Simulation summary

With PBE0-D3(BJ) on r2SCAN+rVV10 geometries, we obtain for one NH3 molecule in amorphous GeSe2 (at one cell's bottleneck, centred 2 Å from the nearest atom of the undisturbed glass, closest contact H to Se 2.40 Å) (remark: not checked against measurements; a learned potential made the glass; a lower path may be missing; the top is approximate, as no saddle converged) a barrier to permeation (highest point of the easiest path through the glass, relative to the free gas) of 0.25 eV. With HSE, we obtain for oxygen vacancy near the a-La2O3/a-HfO2 interface (4.9 Å from interface 1 on the amorphous La2O3 side, bonded to 4 La atoms, E_F at the valence-band top of amorphous La2O3, relative to molecular O2) (remark: one site in one model; not converged with the cell's size; not checked against measurements) a formation energy (charge +1) of 1.96 eV. Calculations on an ordered monolayer of the thiol C11H22S (R-SH → RS* + H*, R = undec-10-enyl, H* on a surface anion) on bare w-ZnO(10-10) (4.47 × 10¹⁴ molecules/cm², 3 per cell) with optB88-vdW on rev-vdW-DF2 geometries (remark: this kind of calculation missed its lab check; such changes were mostly too negative) yield a change in work function on coating (the step in the vacuum level, with no band bending) of -0.43 eV. Calculations on the H–Nb complex (H_{i}–Nb_{Zr}) in monoclinic zirconia (charge +1, spin 1/2, about C1 symmetry, nucleus: Nb with 7 O at 2.05 to 2.21 Å and 1 H at 2.34 Å, part of the defect and with the most spin) with r2SCAN on HSE06 geometries (remark: transition-metal guests' couplings missed their lab check; much of the isotropic part may be the PAW potential's error; the PAW potential put a test molecule's isotropic part far off; the orbital term is left out, and may be large; in a test radical the isotropic part was over 25% off the all-electron value) yield an isotropic ⁹³Nb hyperfine coupling a of -276 MHz. With HSE06 on r2SCAN geometries, we obtain for an O atom (bonded to 2 In and 2 Zn at 2.02 to 2.23 Å) in amorphous InZnO_x (In/Zn = 1/5) (defect-free quenched configuration #4) (remark: such values missed their lab check; a learned potential made the glass) a quadrupole coupling C_Q of ¹⁷O of 2.47 MHz. Calculations on monolayer boron phosphide on a polar monolayer of CuInP2Se6 (2×2 on 1×1 cells, the polar layer strained to fit, as the polar layer's dipole switches from away from boron phosphide to toward it) with HSE06 on r2SCAN+rVV10 geometries (remark: not checked against measurements) yield a change in the valence band offset (boron phosphide's edge minus the polar layer's) of -0.333 eV, a change in the conduction band offset (boron phosphide's edge minus the polar layer's) of -0.444 eV and a change in the mean electrostatic potential at boron phosphide's atoms relative to the polar layer's of 0.370 V. Calculations on CH3CH(CH3)OH adsorbed on Rh(111) precovered with 6.0 Cl per nm² (1.01 nm² cell) with rev-vdW-DF2 (remark: this method missed its lab check on clean surfaces) yield an adsorption energy (negative if bound) of -0.85 eV and a change in adsorption energy from the clean surface (positive if weaker) of -0.03 eV. Calculations on the gas-phase dissociative ionization e⁻ + TaCl3(OEt) → TaCl3⁺ + OEt + 2 e⁻ with CCSD(T)//ωB97X-D3(BJ) (remark: not checked against measurements; a structure keeps a stray imaginary mode) yield a thermochemical threshold energy at 0 K of 12.15 eV.